Calculated properties

HgZn$_{3}$S$_{2}$Te$_{2}$ (R3m); Stillinger-Weber (force field); average volume per atom: 24.9 Å³ per atom
BaSrCa$_{2}$As$_{2}$O (I4mm); SevenNet-l3i5 (machine-learned potential); average volume per atom: 26.2 Å³ per atom
Sr2ZrIrO6 (C2/m), at 2 GPa; DFT-PBEsol; average volume per atom: 12.7 Å³ per atom
VMnCo$_{4}$Ga$_{2}$ (R-3m), R-3m order with 100% unlike pairs; DFT-PBEsol; average volume per atom: 11.4 Å³ per atom
MoMnAs (P42/mmc); DFT-PBEsol; average volume per atom: 14.7 Å³ per atom
MgZnTiO$_{4}$ (Cm); DFT-PBEsol; average volume per atom: 11.6 Å³ per atom
SrTaO2 (C2/m); DFT-PBEsol (remark: doubtful: it relaxed to a cell whose proportions differ from the given one's by over 8%); average volume per atom: 13.0 Å³ per atom
chalcopyrite CdSnP$_{2}$ (I-42d); SevenNet-0 (machine-learned potential); average volume per atom: 26.3 Å³ per atom
Li$_{2}$HgSiSe$_{3}$Te (P1), P1 order with 67% unlike pairs; MACE-MPA-0 (machine-learned potential); average volume per atom: 26.7 Å³ per atom
Nb$_{10}$PdPt (C2/m); PET-OMAD-S (machine-learned potential); average volume per atom: 17.0 Å³ per atom
WMo$_{2}$S$_{2}$Te$_{4}$ (P3m1), +2% uniaxial strain along [11-20]; vdW-DF2; average volume per atom: 26.9 Å³ per atom
Y$_{4}$SiGeS$_{2}$ (Cmmm); DFT (r2SCAN); average volume per atom: 23.3 Å³ per atom